{"formula": "bare Ta(110) slab", "case": "C atom (in C6H14NSi; bonded to H, N and 2 C; one of 2 alike) of reacted SiH3(NiPr2) (split into C6H14NSi (on Ta) and 3 × H (on Ta)), coverage 0.81 per nm²", "xc": "RPBE ΔSCF on r2SCAN+rVV10 geometries", "remark": "not checked against measurements; other products may be lower; a charge-transfer final state, so the main line may lie higher", "core-level C 1s binding-energy shift (relative to C bonded to H, N and 2 C in gaseous SiH3(NiPr2), after adding the adsorbate-free surface's work function) [eV]": -1.25}
{"formula": "amorphous-phase La2O3", "case": "reaction La-O + H2O → La-OH + H-O of one molecule with one La-O bond, at one 2.34 Å bond picked as typical, with the attacked La bonded to 7 O, and the leaving O to 4 La at angles of 96°, 102° and 102° to the bond", "xc": "r2SCAN+rVV10", "remark": "a learned potential made the glass; other bonds change too", "ZPE correction to the energy of the reactant complex (relative to the isolated molecule and pristine glass) [eV]": 0.09}
{"formula": "O_i in the interfacial region of HfO2 on Si(001)", "case": "0.7 Å into the Si from interface 1, the upper (001) face of Si against HfO2, bonded to 2 Si at charge 0, bonded to 1 Hf + 2 Si at charge -2", "xc": "HSE06", "remark": "one site in one model; not converged with the cell's size; this method missed its lab check", "effective Hubbard correlation energy U of the defect at charge -1 [eV]": -2.06}
{"formula": "C-substituted InN (P63mc, In-site dopant fraction 2.78%, dopant density 8.9×10²⁰ cm⁻³)", "case": "periodic array of neutral dopants, at the undoped r2SCAN lattice, site symmetry m, no spin-orbit coupling", "xc": "HSE06 on r2SCAN geometries", "remark": "not checked against measurements", "rms electron–defect scattering matrix element of the dopant multiplied by supercell volume Ω, for q = 0.55 Å⁻¹ at 1.44 eV from the conduction band edge [eV Å³]": 52}
{"formula": "amorphous In-Zn oxide (In:Zn = 2:1)", "case": "Zn atom (bonded to 5 O; 3.89 Å from the defect) at interstitial H (charge -1; as H on metal; nearest metals Zn at 1.8 Å, In at 1.9 Å, Zn at 2.3 Å, Zn at 2.9 Å and In at 3.5 Å)", "xc": "r²SCAN", "remark": "not checked against measurements; a learned potential made the glass; usually not the lowest form at this charge; without the cell's charged background, about 0.2 eV higher per unit of positive charge; with the core hole its sign may differ", "initial-state contribution to the Zn 1s binding energy shift from the average over Zn atoms in the defect-free film [eV]": -0.46, "initial-state contribution to the Zn 1s binding energy shift, referenced to the same atom with no defect present [eV]": -0.07}
{"formula": "amorphous ternary oxide containing gallium and zinc in a mole ratio of 1 to 1", "case": "O atom (of a hydroxyl; neighbours Ga at 1.87 Å (which has 4 O), Zn at 2.04 Å (4 O); H at 0.967 Å; 0.97 Å from the defect) at an O vacancy holding two H (charge +2; as one H on metal and a hydroxyl; the missing O was bonded to 2 Ga and 1 Zn; nearest metals Zn at 1.7 Å, Ga at 1.8 Å, Ga at 3.0 Å, Ga at 3.1 Å and Ga at 3.6 Å)", "xc": "r²SCAN", "remark": "not checked against measurements; a learned potential made the glass; includes a lasting rearrangement of the glass; without the cell's charged background, about 0.2 eV higher per unit of positive charge; with the core hole its sign may differ", "initial-state contribution to the O 1s binding energy shift from the average over O atoms in the defect-free film [eV]": 0.74, "initial-state contribution to the O 1s binding energy shift, referenced to the same atom with no defect present [eV]": 1.04}
{"formula": "N on O's site with added H near the interface of amorphous Al2O3 on β-Ga2O3(-201)", "case": "1.1 Å into the β-Ga2O3 from interface 1", "xc": "r²SCAN", "remark": "one site in one model; the passivant doesn't stay bonded at the defect; its depth differs with its charge; not checked against measurements", "Eb(H) at constant q = +1 (vs. free H atom, Eb > 0 means bound) [eV]": 4.00}
{"formula": "amorphous ternary oxide containing indium and gallium in a mole ratio of 2 to 1", "case": "Ga atom (bonded to 4 O; 3.36 Å from the defect) at an O vacancy with one H 4.4 Å away (charge +1; as H on metal; the missing O was bonded to 1 In and 2 Ga; the metals nearest to the vacant site are Ga at 2.1 Å, Ga at 2.5 Å, In at 2.7 Å, In at 3.1 Å and Ga at 3.2 Å)", "xc": "HSE06 on r2SCAN geometries", "remark": "such values missed their lab check; a learned potential made the glass; the sign means little, as η is near 1", "⁷¹Ga quadrupolar coupling constant C_Q [MHz]": 17.8}
{"formula": "amorphous phase of In-Ga-Zn-O with 1:3:2 cation stoichiometry", "case": "Ga atom (bonded to 5 O; to 4 O without the defect; 3.49 Å from the defect) at an O vacancy (charge +2; the missing O was bonded to 2 Ga and 1 Zn; nearest metals Ga at 1.9 Å, Zn at 2.6 Å, Ga at 2.6 Å, Ga at 3.3 Å and Zn at 3.4 Å)", "xc": "r²SCAN", "remark": "such values missed their lab check; a learned potential made the glass", "⁷¹Ga quadrupolar coupling constant C_Q [MHz]": -8.8, "ηQ": 0.45}
{"formula": "SiH2I2* → SiH2I* + I* on the Si-terminated tetragonal MoSi2(112) surface with 4.0 PF3/nm² preadsorbed", "case": "1.24 nm² cell", "xc": "harmonic transition-state theory on rev-vdW-DF2", "remark": "this method missed its lab check on clean surfaces' barriers; the layer has a lower arrangement that the search missed; the surface itself rearranges; counts from the reactant's rearranged layer; the top may be too high, as its layer is in a higher form than the reactant's; the search may have missed a lower arrangement of the layer; any barrier to entering the layer is left out; only an estimate, as no saddle converged", "base-10 logarithm of the reaction probability per incident gas molecule at 300 °C, if not blocked by the layer": -4.0}
{"formula": "NiAl", "sg": "Pm-3m, cubic", "case": "random substitution of nickel by fluorine, 11.8 per 100 lattice sites, or 24% of the Ni sites", "xc": "GGA-PBEsol", "remark": "the lattice partly rebuilt itself on relaxing", "minimum F–F nearest-neighbor distance [Å]": 2.21, "minimum F–Ni nearest-neighbor distance [Å]": 2.09, "minimum F–Al nearest-neighbor distance [Å]": 1.79, "minimum Ni–Ni nearest-neighbor distance [Å]": 2.45, "minimum Ni–Al nearest-neighbor distance [Å]": 2.29, "minimum Al–Al nearest-neighbor distance [Å]": 2.59}
{"formula": "cubic Sc2O3", "sg": "Ia-3, cubic", "case": "selenium at the oxygen position", "xc": "r2SCAN with HSE06 band edges", "remark": "a further charge may be stable", "highest stable charge q [e]": 6}
{"formula": "monoclinic ZrO2", "sg": "P21/c", "case": "Al on Zr's site next to Ta on Zr's site, charge -1, spin 1/2, about C1 symmetry, nucleus: O with 3 Zr at 2.14 to 2.26 Å and 1 Ta at 2.21 Å, 2.21 Å from the atom with the most spin", "xc": "DD-PBE0 on HSE06 geometries", "isotropic hyperfine interaction with the oxygen-17 nucleus [MHz]": 3.06, "electron–nuclear dipolar coupling constant T for ¹⁷O (A∥ = A_iso + 2T) [MHz]": -2.25, "electric quadrupole interaction constant eQV_zz/h of O-17 [MHz]": -1.51, "integrated spin magnetization in the atom's Voronoi volume [electrons]": 0.035}
{"formula": "ordered In0.125Al0.875N", "sg": "Cm, monoclinic", "case": "rhenium at the aluminum position, an ordered alloy, on the 4b site with 4 N neighbours at a mean 1.90 Å", "xc": "HSE06", "lowest stable charge state [e]": -1}
{"formula": "CoCl2 + SiH2Cl2 → CoHCl + SiHCl3 (gas-phase ligand exchange)", "xc": "ωB97M-V//ωB97X-D3(BJ)", "Eckart tunneling correction factor for the highest transition state at 100 °C": 1, "Eckart tunneling correction factor for the highest transition state at 200 °C": 1, "Eckart tunneling correction factor for the highest transition state at 300 °C": 1, "Eckart tunneling correction factor for the highest transition state at 400 °C": 1}
{"formula": "Mo", "sg": "Im-3m, cubic", "case": "H_i–P_Mo defect pair, 108-site supercell, 4.21 Å apart, sharing 1 host neighbour, H beside 4 Mo", "xc": "r²SCAN", "change in total relaxation volume on association of the two defects [Å3]": -0.2, "largest displacement among the host lattice atoms [Å]": 0.11, "net Bader charge of hydrogen [e]": -0.52, "nearest H–Mo separation [Å]": 1.82, "net Bader charge of phosphorus [e]": -1.02, "nearest P–Mo separation [Å]": 2.64}
{"formula": "ordered Hf0.5Zr0.5O2", "sg": "Pc, monoclinic", "case": "titanium at the hafnium position complexed with strontium at the hafnium position, polar orthorhombic phase, Hf and Zr in alternate (001) planes, charge -1, spin 1/2, about C1 symmetry, nucleus: Zr with 7 O at 2.02 to 2.40 Å, 2.1 Å from the atom with the most spin", "xc": "DD-PBE0 on HSE06 geometries", "remark": "this charge is never the stable one", "e²qQ/h (⁹¹Zr) [MHz]": 27.5, "integrated spin magnetization in the atom's Voronoi volume [electrons]": -0.012}
{"formula": "RhSi", "sg": "P213, cubic", "case": "cleavage along the (100) plane, B20 structure, cut between atomic planes 1.43 Å apart, with Rh and Si outermost on both sides", "xc": "r2SCAN+rVV10 on r2SCAN geometries", "remark": "not checked against measurements", "work of cleavage into two relaxed (1×1) surfaces [J/m²]": 3.69, "unrelaxed work of separation (both surfaces combined) [J/m²]": 4.00, "critical stress σc for rigid cleavage, estimated at the r²SCAN peak-stress opening [GPa]": 26.6}
{"formula": "the aqueous equilibrium [Zn(NO3)2(H2O)4] + NO3⁻ ⇌ [Zn(NO3)3(H2O)3]⁻ + H2O", "case": "ligand, in any protonation state: nitrate", "xc": "ωB97M-V/SMD//B3LYP-D4 with no outer waters", "remark": "this method missed its lab check; the method's mean absolute error on like measurements is 9.3 log units", "binding constant expressed as log10 K at 25 °C": -0.3, "ΔrG° at 25 °C [kJ mol⁻¹]": 1.7}
{"formula": "IrO2", "sg": "P42/mnm, tetragonal", "case": "germanium at the oxygen position", "xc": "RPBE on r2SCAN geometries", "remark": "not checked against measurements", "E_sol(Ge) vs. bulk Ge and O2 [eV]": 4.69}
{"formula": "single B adatom on a clean WC(0001) slab terminated by W", "xc": "transition-state theory on r2SCAN+rVV10", "remark": "this method missed its lab check on barriers", "site-to-site jump frequency per path along the easiest direction at 25 °C [s⁻¹]": 7.5e+09, "site-to-site jump frequency per path along the easiest direction at 100 °C [s⁻¹]": 2.9e+10, "site-to-site jump frequency per path along the easiest direction at 250 °C [s⁻¹]": 1.4e+11, "site-to-site jump frequency per path along the easiest direction at 400 °C [s⁻¹]": 3.3e+11}
{"formula": "rutile GeO2", "sg": "P42/mnm", "case": "Y on Ge's site, charge +1, spin 1, about C2v symmetry, nucleus: Ge with 6 O at 1.83 to 1.98 Å, 1.98 Å from the atom with the most spin, mean of 2 alike", "xc": "DD-PBE0 on HSE06 geometries", "remark": "the isotropic part lacks core polarization", "isotropic component of the germanium-73 hyperfine tensor [MHz]": 3.51, "anisotropic ⁷³Ge hyperfine coupling constant b (A∥ = a + 2b) [MHz]": 0.09}
{"formula": "AlN (P63mc) with Se on 6.25% of the N sites (3.0×10²¹ cm⁻³)", "case": "periodic array of neutral dopants, at the undoped r2SCAN lattice, no spin-orbit coupling", "xc": "HSE06 on r2SCAN geometries", "remark": "not checked against measurements; the structure may be peculiar to so small a cell", "calculated minority-channel Se p gap-level centroid, E − E_VBM [eV]": 0.41, "calculated E − EV at the bottom of the minority-spin Se p gap level [eV]": 0.34, "calculated top of the minority-spin Se p level in the gap above the valence band edge [eV]": 0.61, "filling of the minority-spin Se p level in the gap [%]": 100, "share on Se of the minority-spin Se p level in the gap [%]": 38}
{"formula": "reaction 2 Ni(iPr-amd)2(g) + 3/2 SiH3Cl(g) → Ni2Si(s) + 4 CH3CH(CH3)NC(CH3)NC(CH3)CH3(g) + 1/2 SiHCl3(g) + 4 H2(g)", "case": "iPr-amd: N,N'-diisopropylacetamidinate", "xc": "RPBE//rev-vdW-DF2", "remark": "this method missed its lab check, putting depositions too far uphill", "reaction energy from total electronic energies [eV]": -1.43, "reaction free energy at 200 °C with each gas at 1 bar [eV]": -5.95, "reaction free energy at 300 °C with each gas at 1 bar [eV]": -6.74, "reaction free energy at 400 °C with each gas at 1 bar [eV]": -7.53}